[DD-RSH-CAM with spin-orbit coupling] CaSnO3 (Pnma): calculated DD-RSH-CAM minimum direct gap minus fundamental gap = 0.00 eV